Computed values

| Crystal | Symmetry | Functional | Result |
|---|---|---|---|
| CrVTe4 | P-6m2 | rev-vdW-DF2 | lattice constant a 3.527 Å; lattice constant c 13.55 Å; density 6.979 g/cm³; mean distance to the nearest neighbour 2.666 Å |
| CdHgZnSe3 | Cm | Stillinger-Weber (force field) | shear modulus (Hill average) 25.31 GPa; Young's modulus (Hill average) 66.07 GPa; Poisson's ratio (Hill average) 0.305; longitudinal speed of sound in a polycrystal 3.717 km/s; transverse speed of sound in a polycrystal 1.969 km/s; elastic Debye temperature 220.9 K |
| ordered Ge0.25Si0.75 | P3m1 | PBE | lattice constant a 3.903 Å; lattice constant c 6.444 Å; density 3.064 g/cm³; mean distance to the nearest neighbour 2.389 Å; shortest distance from Si to its first shell of neighbours 2.382 Å; longest distance from Si to its first shell of neighbours 2.441 Å |
| ordered TaReSe0.5Te3.5 | P3m1 | r²SCAN+rVV10 | formation energy -0.14 eV per atom |